Formula, Symmetry, Case, Theory, Remark, Result
hexagonal CuTlO2, P63/mmc, -, SevenNet-0 (machine-learned potential), -, average volume per atom 15.9 Å³ per atom
monoclinic VFeB8, P2/m, -, MACE-MPA-0 (machine-learned potential), -, lowest optical-branch frequency at the BZ center (negative for an imaginary mode) 250.6 cm⁻¹
rhombohedral ordered NaCl0.8Br0.2, R-3m, -, LDA, -, orientationally averaged effective hole mass (harmonic average) 1.091 m_0
monoclinic TaAs2, C2/m, "+1.6% biaxial strain in (010), no Poisson relaxation", HSEsol, -, theoretical band gap Eg 0.00 eV
trigonal Hg3Bi2, P-3m1, -, PBEsol, doubtful: it relaxed to a cell whose proportions differ from the given one's by over 8%, lowest optical-branch frequency at the BZ center (negative for an imaginary mode) 33.14 cm⁻¹
orthorhombic WTiO4, Pmn21, +1.2% [010]/[001] shear strain, PBE, -, average nearest-neighbor distance ⟨dNN⟩ 1.951 Å; shortest O–X distance (X in the first shell) 1.896 Å; largest O–ligand distance in the first coordination shell 2.114 Å
CdHg2Zn5Se8, Pm, -, PET-OMat-S (machine-learned potential), -, Voigt–Reuss–Hill shear modulus 20.18 GPa; Young's modulus (Voigt–Reuss–Hill average) 53.31 GPa; Poisson's ratio from the Hill-averaged bulk and shear moduli 0.321; polycrystalline longitudinal elastic wave velocity vl 3.611 km/s; transverse wave speed cT in a polycrystalline solid 1.855 km/s; ΘD (elastic) 208.7 K
HfNbTi2O8, Cm, +1.5% biaxial strain in the (001) plane, PBEsol, -, strain energy per atom 5.607 meV per atom; avg. in-plane stress (+ = tension) 4.846 GPa
tetragonal LuNaSSe, I41md, using the LuAgSSe cell parameters, PBE, -, theoretical band gap Eg 2.10 eV
trigonal InGa3Se2S2, P3m1, "+2% strain along [11-20], no Poisson relaxation", LDA, -, theoretical min. direct gap 0.470 eV
tetragonal YGaP2, P-4m2, -, revPBE, -, theoretical min. direct gap 0.567 eV
TiPdSi2, P21/m, -, PBE, -, density of electronic states g(E) within roughly 0.2 eV on either side of the Fermi level 0.348 states/eV per atom